Computed values

We ran vdW-DF on the (10-11) surface of Ir2PdSn4 in R-3m (7.2 Å film) and found that its calculated Eg is 0.00 eV. We ran HSE12 on the (110) surface of RaPo in Fm-3m (12.9 Å film) and found that its calculated Eg is 1.68 eV. We ran hybrid DFT (HSE06) on the (101) surface of Sn1 V8 in I4/mmm (thickness t = 8.6 Å) and found that its calculated Eg is 0.00 eV. When dialuminum trisulfide in I4_1md is calculated with hybrid DFT (HSE06), the calculated Eg is 4.26 eV. In the lab, Al2S3 (α, P61) shows a band gap of 4.1 eV (300 K). When the (100) surface of Rh4Pt in I4/m (9.0 Å film) is calculated with hybrid DFT (HSE06), the calculated Eg is 0.00 eV. When Al1 Cu4 Ga3 Zr4 in P-43m is calculated with hybrid DFT (HSE06), the calculated Eg is 0.00 eV. When a thin (001)-oriented layer of La5 Mg6 Sr1 (≈8-Å-thick layer, film plane {110} in the underlying cubic frame, outermost La exchanged for Lu) is calculated with HISS, the calculated Eg is 0.00 eV. When Cr1 O5 P1 in P4/n is calculated with DFT (LDA), the calculated Eg is 0.89 eV. When the (100) surface of Ge1 Ni3 Rh4 in I4/mmm (thickness t = 3.8 Å) is calculated with HSE03, the calculated Eg is 0.00 eV. We ran hybrid DFT (HSE06) on Ir1 Ni5 Zn6 in Cmmm and found that its calculated Eg is 0.00 eV. We ran DFT (r2SCAN) on Co2 Ga1 Sn3 in Fmm2 and found that its calculated Eg is 0.00 eV. When the (110) surface of Ga1 Rh1 Ru1 Zr1 in F-43m (thickness t = 4.4 Å) is calculated with rev-vdW-DF2, the calculated Eg is 0.00 eV. When trinickel aluminide in Pmmn is calculated with r²SCAN+rVV10, the calculated Eg is 0.00 eV. When Ni3Al (Cu3Au type, Pm-3m) is measured, the band gap is 0 eV (a metal, no gap). We ran r²SCAN+rVV10 on the (010) surface of Ca3 Zn4 in Immm (thickness t = 11.1 Å) and found that its calculated Eg is 0.00 eV. We ran HSE12 on the (100) surface of Ba1 Ga1 Li1 P2 in C2/m (thickness t = 5.4 Å) and found that its calculated Eg is 1.74 eV. We ran DFT (r2SCAN) on the (11-20) surface of BaSrSeTe in R3m (9.3 Å film) and found that its calculated Eg is 2.19 eV. We ran r²SCAN+rVV10 on the (110) surface of Ni2 Rh1 Sc3 in P4/mmm (thickness t = 6.6 Å) and found that its calculated Eg is 0.00 eV. When the (100) surface of In1 Se4 Y5 in I4/m (thickness t = 9.2 Å) is calculated with DFT (r2SCAN), the calculated Eg is 0.00 eV. When Pt2 Rh1 Sc4 Zn1 in R-3m is calculated with hybrid DFT (HSE06), the calculated Eg is 0.00 eV. When Hg1 Mg2 S1 Se3 Zn1 in Pm is calculated with hybrid DFT (HSE06), the calculated Eg is 1.89 eV. We ran PBEsol+SOC on Mn5 Nb6 Ru1 in Immm and found that its calculated Eg is 0.00 eV. When the (001) surface of Cu1 Ge1 Sr1 in P2_13 (thickness t = 6.5 Å) is calculated with DFT (r2SCAN), the calculated Eg is 0.00 eV. When the (10-10) surface of Mg1 O6 Sc2 Sn1 in P-3m1 (thickness t = 8.7 Å) is calculated with HSEsol, the calculated Eg is 2.81 eV. When the (001) surface of CrIr3 in Pmmn (9.3 Å film) is calculated with hybrid DFT (HSE06), the calculated Eg is 0.00 eV.